DFT results

1. W2MoGe [P4/nmm]: DFT (r2SCAN) magnetization M 0.00 μ_B/atom
2. ZrTiSi [P4/nmm]: DFT (r2SCAN) (remark: the magnetic order is undecided) magnetization M 0.00 μ_B/atom
3. GaTa3 [P4/nmm]: DFT (r2SCAN) magnetization M 0.00 μ_B/atom
4. CsAsS [R-3]: r2SCAN+rVV10 magnetization M 0.00 μ_B/atom
5. MoO3 (molybdic anhydride) [R3c]: DFT (r2SCAN) magnetization M 0.00 μ_B/atom
6. Ti8N7 [P4_332]: DFT (r2SCAN) magnetization M 0.00 μ_B/atom
7. Ir3La13O24 [R-3]: hybrid DFT (HSE06) magnetization M 0.00 μ_B/atom
8. Ir2W2C [P6_3/mmc]: DFT (r2SCAN) magnetization M 0.00 μ_B/atom
9. Ga2Ir2Ge [Pbcn]: DFT (r2SCAN) magnetization M 0.00 μ_B/atom
10. Bi3Ca13Se4I9 [R3]: DFT (r2SCAN) magnetization M 0.00 μ_B/atom
11. Pd4In3Ga [P31]: DFT (r2SCAN) magnetization M 0.00 μ_B/atom
12. Nb3MoInB4 [Immm]: r2SCAN+rVV10 magnetization M 0.00 μ_B/atom
13. AlLiNaCsO3 [Ama2]: DFT (r2SCAN) magnetization M 0.00 μ_B/atom
14. In2TeSe2 [R-3m]: HSE06+D3 magnetization M 0.00 μ_B/atom
15. OsCr3Ta2 [P6_3/mmc]: DFT (r2SCAN) magnetization M 0.00 μ_B/atom
16. Ir2Fe [Immm]: DFT (r2SCAN) magnetization M 0.87 μ_B/atom